Computed values

bare Ru(0001) surface, surface Ru atom (bonded to 9 Ru, and to 2 C of the adsorbate; 0.1 Å above the adsorbate-free surface's top heavy atom) beside intact adsorbed RuCpEt(CO)2, surface coverage 0.99 nm⁻² by r²SCAN ΔSCF on r²SCAN+rVV10 geometries (remark: its lab check passed, but had no case like this; at best metastable, as a reacted form is lower) → Ru 3d5/2 binding energy (referenced to the Fermi level, calibrated to one measured line) 279.64 eV, Ru 3d5/2 CLS relative to the substrate component -0.35 eV, initial-state term of ΔE$_B$(Ru 3d5/2) relative to the substrate line -0.28 eV, Ru 3d5/2 core-level shift from the substrate line (final-state part only) -0.07 eV